Calculated properties

r2SCAN meta-GGA predicts that substitutional vanadium on the Y site (site 1 of 2) in cubic yttrium oxide in #206 (1 out of 16) (remark: doubtful) has a substitution energy of 3.93 eV. DFT (PBEsol) gives substitutional Sr on the K site (SrK) in KNaLi2S2 in #99 (1 out of 4) a substitution energy of 0.40 eV. r2SCAN+SOC gives I substituting for S (site 1 of 2) in Sc8P3S4O in R-3m (1 in 8) (remark: doubtful: it includes the strain energy of another functional's geometry) a substitution energy of 2.37 eV. PET-OMat-S (machine-learned potential) predicts that substitutional Te on the Cl site (TeCl) in CdC4N2H4Cl2 in #12 (1 out of 4) has a substitution energy of 2.90 eV.